[PBE+D3(BJ)] Pb2Sn2S3Se3 (C2/m): avg. interlayer spacing = 8.859 Å
[PBE+D3(BJ)] Hf₂Te₃S₃ (Pm): avg. interlayer spacing = 9.381 Å
[rVV10] SnGeBr₂I₂ (P2/m): avg. interlayer spacing = 6.634 Å
[PBE+D3(BJ)] InGa₃Se₄ (Cm): avg. interlayer spacing = 8.054 Å
[PBE+D3(BJ)] HfZrS₄ (C2/m): avg. interlayer spacing = 5.743 Å
[PBE+D3(BJ)] Mo2SSe3 (Cm): avg. interlayer spacing = 6.254 Å
[PBE+D3(BJ)] ScNbSe₄ (P2/m): avg. interlayer spacing = 5.888 Å
[PBE+D3(BJ)] HfZrS₂Se₂ (Cm): avg. interlayer spacing = 5.904 Å
[PBE+D3(BJ)] SiS2 (P21/c): avg. interlayer spacing = 5.978 Å
[rev-vdW-DF2] Sn₃Ge₅S₃Se₅ (Pm): avg. interlayer spacing = 11.11 Å
[PBE+D3(BJ)] In₄Se₃S (Cm): avg. interlayer spacing = 8.256 Å
[PBE+D3(BJ)] VNbS₄ (Pm): avg. interlayer spacing = 5.805 Å
[r2SCAN+D3(BJ)] TaSn₃Se₈ (C2/m): avg. interlayer spacing = 6.173 Å
[rev-vdW-DF2] α-Hg₂MoO₄ (C2/c): avg. interlayer spacing = 5.853 Å
[PBE+D3(BJ)] Sn₃S₄Se₂ (C2/m): avg. interlayer spacing = 5.906 Å
[PBE+D3(BJ)] TaMoS₄ (C2/m): avg. interlayer spacing = 5.960 Å
[PBE+D3(BJ)] SnGeSb4Se8 (Cm): avg. interlayer spacing = 12.94 Å
[PBE+D3(BJ)] Hf2TiS6 (C2/m): avg. interlayer spacing = 5.693 Å
[rev-vdW-DF2] SnGeSe₂ (P2₁/m): avg. interlayer spacing = 5.713 Å
[PBE+D3(BJ)] MgCaCl4 (P2/m): avg. interlayer spacing = 5.747 Å
[PBE+D3(BJ)] AlCl3 (C2/m): avg. interlayer spacing = 5.885 Å
[PBE+D3(BJ)] SnPtS₂Se₂ (P2/m): avg. interlayer spacing = 5.423 Å
[rev-vdW-DF2] GeSb₂SeTe₃ (Cm): avg. interlayer spacing = 13.57 Å
[rev-vdW-DF2] NbHfSe₂Te₂ (P2/m): avg. interlayer spacing = 6.573 Å
[PBE+D3(BJ)] Zr₂HfSnTe₈ (P2/m): avg. interlayer spacing = 6.492 Å
[PBE+D3(BJ)] BiSb3Se2Te4 (Cm): avg. interlayer spacing = 9.812 Å
[PBE+D3(BJ)] MgSn₅O₆ (Cm): avg. interlayer spacing = 4.695 Å
[PBE+D3(BJ)] ReWS₄ (Pm): avg. interlayer spacing = 6.025 Å
[PBE+D3(BJ)] WMo3S8 (Cm): avg. interlayer spacing = 5.995 Å
[PBE+D3(BJ)] Mo₂ReS₅Se (Cm): avg. interlayer spacing = 6.043 Å
[PBE+D3(BJ)] SnGeSe4 (C2/m): avg. interlayer spacing = 5.941 Å
[PBE+D3(BJ)] Sb2SeTe2 (Pm): avg. interlayer spacing = 9.789 Å